First-principles data

According to PET-OMAD-S (machine-learned potential), a two-dimensional (2D) nanosheet of ordered Sb2Te0.75S2.25 has an enthalpy of mixing from the two-dimensional end members Sb2Te3 and Sb2S3 of the same structure type of 31.33 meV/atom.